Calculations on an O vacancy with 2 neighboring O replaced by 2 N, near the a-Al2O3/a-InGaZnO4 interface (depth in a-InGaZnO4 = 0.7 Å, relative to interface 2) with hybrid DFT (HSE06) (remark: one site in one model; one charge is only metastable; the glass itself may hold the carrier; includes a wider rearrangement of the stack; an unsure charge correction; this method missed its lab check) yield an ε(+3/+2) − E_VBM, a-InGaZnO4 of 2.63 eV.
Calculations on V_O with added S near the a-SiO2/a-InGaZnO4 interface (model 2) (depth in a-InGaZnO4 = 1.3 Å, relative to interface 2) with hybrid DFT (HSE06) (remark: one site in one model; one charge is only metastable; the glass itself may hold the carrier; includes a wider rearrangement of the stack; its depth differs with its charge; this method missed its lab check) yield an ε(+2/+1) − E_VBM, a-InGaZnO4 of 2.97 eV.